DFT results

crystal; space group; method; magnetic moment [μB/atom]
Hf-V compound HfV26; Im-3m; DFT (r2SCAN); 0.00
tantalum rhenium oxide (Ta3Re3O); Fd-3m; DFT (r2SCAN); 0.00
Ta4TeS7; P3m1; r²SCAN+rVV10; 0.00
scandium cobalt antimonide (Sc4Co7Sb4); P-43m; DFT (r2SCAN); 0.41
lanthanum nickel silicide (LaNiSi); P2_13; DFT (r2SCAN); 0.00
RbNa3Lu4Hf2O12; C2/m; DFT (r2SCAN); 0.00
vanadium rhenium carbide (VRe2C2); P6_3/mmc; DFT (r2SCAN); 0.00
Sc3SbTe3; P-3; r²SCAN+rVV10; 0.00